Simulation summary

According to PET-OMat-S (machine-learned potential), Y₂Nb₃VGe₄ (C222) has a lowest optical phonon frequency at Γ (imaginary shown as negative) of 105.3 cm-1.

At the r2SCAN level, CaCoNiGe2 (I-4m2) shows a lowest optical phonon frequency at Γ (imaginary shown as negative) of 123.7 cm-1.

According to PET-OMAD-S (machine-learned potential), Mg₂Sc₂Pd₃Pt₉ (Fmm2) has a lowest optical phonon frequency at Γ (imaginary shown as negative) of 88.80 cm-1.

According to PET-OMat-S (machine-learned potential), Ru₇Ni₃ (P6̄m2) has a lowest optical phonon frequency at Γ (imaginary shown as negative) of 46.68 cm-1.

According to PBEsol, Ac₂SeTeF₂ (P3̄m1) has a lowest optical phonon frequency at Γ (imaginary shown as negative) of 62.41 cm-1, a one-third of the trace of the high-frequency dielectric tensor of 6.365 and a directionally averaged long-wavelength refractive index of 2.523.

At the PBEsol level, Ti₂FeIr₂PdTl₂ (P4̄m2) shows a lowest optical phonon frequency at Γ (imaginary shown as negative) of 73.78 cm-1.

At the GFN1-xTB (tight binding) level, Pb₅CdSeTe₅ (P3m1) shows a lowest optical phonon frequency at Γ (imaginary shown as negative) of 35.31 cm-1.

At the PBEsol level, CdGaAlSe₃Te (P1) shows a lowest optical phonon frequency at Γ (imaginary shown as negative) of 56.40 cm-1, a one-third of the trace of the high-frequency dielectric tensor of 7.667 and a directionally averaged long-wavelength refractive index of 2.769.

According to r2SCAN, Ru4NiAl5 (C2/m) has a lowest optical phonon frequency at Γ (imaginary shown as negative) of 147.0 cm-1.

According to MACE-MPA-0 (machine-learned potential), MnAl₆Si₂ (P6̄2m) has a lowest optical phonon frequency at Γ (imaginary shown as negative) of 147.0 cm-1.

At the MACE-MPA-0 (machine-learned potential) level, Co₄Ga₃Pb (R3̄m) shows a lowest optical phonon frequency at Γ (imaginary shown as negative) of 84.65 cm-1.

According to HSE06, YAuPb (P6₃/mmc) has a lowest optical phonon frequency at Γ (imaginary shown as negative) of -102.1 cm-1.